We ran r2SCAN+rVV10 on the (100) surface of Zr4NiGa (I422) (6.7 Å film) and found that its N(E) within ~0.2 eV of E_F is 0.936 states/eV per atom.